{"compound": "bond-breaking step CH₃CH₂I* → C₂H₅* + iodine adatom on rhodium (111) with a preadsorbed CH₂CHCH₂ density of 3.0 nm⁻²", "system": "supercell area of 1.01 nm²", "method": "RPBE//rev-vdW-DF2", "remark": "not checked against measurements", "energy of reaction with all species adsorbed separately [eV]": -0.82}
{"compound": "reaction Ir(CH₂CHCH₂)₂* + O* → Ir(CH₂CHCH₂)* + CH₂CH(CH₂)O* on the Ir(100) surface", "method": "RPBE//rev-vdW-DF2", "remark": "this method puts whole depositions too far uphill", "energy of reaction with all species adsorbed separately [eV]": 0.05}